DFT results

compound & symmetry & method & remark & result \\
\hline
FeLiSeS & I2$_1$2$_1$2$_1$ & PBEsol & not the ground state; doubtful & bulk modulus 47 GPa \\
RbI2 & I4/mmm & optB88-vdW & without LO-TO splitting & top optical phonon 149 cm⁻¹ \\